First-principles data

We ran r2SCAN on a neutral Ru-on-Pu antisite in PuRu2 (Fd-3m) (24-atom cell, Ru-rich) (remark: doubtful: it includes the strain energy of another functional's geometry) and found that its formation energy is 1.84 eV. We ran PET-OMat-S (machine-learned potential) on a neutral Al vacancy (site 3 of 3) in Ca2YAl9 (R-3m) (48-atom cell, from the pure elements) and found that its formation energy is 0.87 eV. We ran r2SCAN on a neutral germanium vacancy (site 8 of 8) in ordered Sn0.4375Si0.0625Ge0.5 (Cm) (48 atoms per supercell, pure elements as reference) (remark: doubtful: a label or description may not fit the structure that was computed) and found that its formation energy is 0.37 eV. When a neutral cadmium antisite on the sodium site (site 2 of 2) in SnCdNa2Cl6 (R3) (30 atoms per supercell, pure elements as reference) is calculated with MS0 (remark: doubtful: it includes the strain energy of another functional's geometry), the formation energy is 3.57 eV.